With RPBE, we obtain for Hf3Pd4As4 (space group Pm, no. 6) (remark: −0.15 eV on another face) an adsorption energy of atomic hydrogen at the GGA-RPBE level of -0.599 eV.
Calculations on the (001) surface of Ac7Pt5Tl (space group Cmcm, no. 63) with RPBE yield an adsorption energy of atomic hydrogen at the GGA-RPBE level of -0.535 eV, an energy of adsorption of CO (GGA-RPBE) of -1.15 eV and a RPBE adsorption energy difference ΔE_H − ΔE_CO of 0.62 eV.
Calculations on the (101) surface of Ca2Cu2HfS5 (space group C2/m, no. 12) with RPBE (remark: relaxed again to an a axis 9% longer than its try's) yield an adsorption energy of atomic hydrogen at the GGA-RPBE level of 0.35 eV.
Calculations on the (0001) surface of MoS2 (space group P63/mmc, no. 194) with RPBE yield an adsorption energy of atomic hydrogen at the GGA-RPBE level of 2.00 eV, an adsorption energy of atomic nitrogen at the GGA-RPBE level of 3.89 eV and a ΔE_H* − ΔE_N* (RPBE) of -1.89 eV.
With RPBE, we obtain for Y2Cu3Si (space group Pmm2) (remark: −0.55 eV on another face) an adsorption energy of atomic hydrogen at the GGA-RPBE level of -0.76 eV.
With RPBE, we obtain for the (100) surface of In3GaSb4 (space group P-43m, no. 215) an adsorption energy of atomic hydrogen at the GGA-RPBE level of 0.64 eV.
Calculations on the (111) surface of Ag (space group Fm-3m) (slab: large) with RPBE yield an adsorption energy of atomic hydrogen at the GGA-RPBE level of 0.313 eV, an energy of adsorption of CO (GGA-RPBE) of 0.07 eV and a RPBE adsorption energy difference ΔE_H − ΔE_CO of 0.25 eV.
Calculations on the (100) surface of Ag2HgGeS4 (space group Pna21, no. 33) with RPBE (remark: relaxed again to a volume 8% larger than its try's) yield an adsorption energy of atomic hydrogen at the GGA-RPBE level of 0.85 eV.
With RPBE, we obtain for the (112) surface of Nd2Pd5Ge2 (space group P4/mmm, no. 123) (slab: large) an adsorption energy of atomic hydrogen at the GGA-RPBE level of -0.572 eV.
Calculations on YPd8Au2 (space group C2/m, no. 12) with RPBE yield an adsorption energy of atomic hydrogen at the GGA-RPBE level of -0.55 eV, an adsorption energy of atomic sulfur at the GGA-RPBE level of -1.393 eV and a ΔE_H* − ΔE_S* (RPBE) of 0.85 eV.
With RPBE, we obtain for the (100) surface of rock-salt MnN (space group Fm-3m) an adsorption energy of atomic hydrogen at the GGA-RPBE level of 0.07 eV, an energy of adsorption of OH (GGA-RPBE) of 0.49 eV and a RPBE adsorption energy difference ΔE_H − ΔE_OH of -0.43 eV.
Calculations on the (10-14) surface of YZrN2 (space group R-3m, no. 166) with RPBE yield an adsorption energy of atomic hydrogen at the GGA-RPBE level of 0.03 eV, an energy of adsorption of OH (GGA-RPBE) of -1.307 eV and a RPBE adsorption energy difference ΔE_H − ΔE_OH of 1.34 eV.
With RPBE, we obtain for the (0001) surface of hcp Y (space group P63/mmc) an adsorption energy of atomic hydrogen at the GGA-RPBE level of -0.95 eV, an adsorption energy of atomic sulfur at the GGA-RPBE level of -3.40 eV and a ΔE_H* − ΔE_S* (RPBE) of 2.44 eV.
Calculations on ScZr2N3 (space group Immm, no. 71) with RPBE yield an adsorption energy of atomic hydrogen at the GGA-RPBE level of 0.002 eV.
Calculations on HfZr3N2 (space group Amm2, no. 38) (slab: large) with RPBE yield an adsorption energy of atomic hydrogen at the GGA-RPBE level of -1.17 eV.
With RPBE, we obtain for Ti5Sn3 (space group P63/mcm, no. 193) an adsorption energy of atomic hydrogen at the GGA-RPBE level of -1.19 eV.